DFT results

Task: estimate the r²SCAN result for Ba2SmReO6 (space group Fm-3m, No. 225).
Answer: L* 37, a* value -4, CIELAB yellow-blue coordinate b* -12 and C*ab 13

Task: estimate the r²SCAN result for Sc2TaRu3 (space group Cmmm, No. 65).
Answer: L* 77, a* value 1, CIELAB yellow-blue coordinate b* 2 and C*ab 2

Task: estimate the r²SCAN result for AuSnIrSe3 (space group Cmcm, No. 63).
Answer: L* 72, a* value 0.00, CIELAB yellow-blue coordinate b* 3 and C*ab 3

Task: estimate the r²SCAN result for ZrVSn (space group I4/mmm, No. 139).
Answer: L* 77, a* value 0.00, CIELAB yellow-blue coordinate b* 1 and C*ab 2